Formula; Space group; Theory; Magnetic moment [μB per atom]
BeKSb; P6_3/mmc, hexagonal; r2SCAN; 0.0